First-principles data

We ran rev-vdW-DF2 on the reaction NCCN* → CCN* + N* on Ru(10-15) (remark: not checked against measurements) and found that its ΔE_rxn (species adsorbed separately) is -1.14 eV.
When the reaction [C2H3O2]* + Ru(acac)2(CO)2 → [C2H3O2]Ru(acac)2(CO)* + CO (Ru(acac)2(CO)2 = bis(acetylacetonato)dicarbonylruthenium) at a full inhibitor layer of acetic acid (bound by AcOH + OH* → C2H3O2* + H2O; 3.4 per nm²), less one molecule per cell, on amorphous SiO2 with 4.1 OH per nm² (1.45 nm² cell) is calculated with HSE06-D3(BJ)//r2SCAN+rVV10 (remark: not checked against measurements; one patch of a glass that a learned potential made; the slab has a lower form), the energy of the adsorbed products relative to the separated reactants is 0.25 eV.
We ran RPBE//rev-vdW-DF2 on the reaction of adsorbed N₂H₄ with adsorbed F to give adsorbed NH₂NH and adsorbed HF on Mo(110) pre-covered with 10.7 F atoms per nm² (1.12 nm² surface supercell) (remark: not checked against measurements; the layer rearranges into a higher form than its reference, and a lower one may exist; an adsorbed state may be short-lived; the layer has a lower arrangement that the search missed) and found that its ΔE_rxn (species adsorbed separately) is 0.60 eV.
We ran r2SCAN+rVV10 on the reaction Hf(NMe2)4 → C8H23HfN4* + H* (by C-H scission; Hf(NMe2)4 = tetrakis(dimethylamido)hafnium) at a full inhibitor layer of chlorotrimethylsilane (bound by SiMe3Cl → SiC3H9* + Cl*; 2.0 per nm²), less one molecule per cell, on clean W(110) (1.48 nm² surface unit cell) (remark: not checked against measurements; the inhibitors move aside, over an unknown barrier) and found that its energy of the adsorbed products relative to the separated reactants is -2.84 eV.